compound, symmetry, theory, bulk modulus [GPa]
intermetallic LiZrCu₄, F4̄3m, DFT (PBEsol), 125
intermetallic NbRuRhCu, Pmmm, MACE-MPA-0 (machine-learned potential), 257
intermetallic Sc₂MoZn, P4/mmm, MACE-MPA-0 (machine-learned potential), 73
platinum sulfide PtS₂, Fd3̄m, PET-OMAD-S (machine-learned potential), 45